AgIn (space group P4/mmm), +1.2% biaxial strain in the (001) plane; PET-OMat-S (machine-learned potential); min. optical phonon freq. at Γ (imag. as negative): 70.58 cm-1
BC8 carbon; PBEsol; min. optical phonon freq. at Γ (imag. as negative): 758.5 cm-1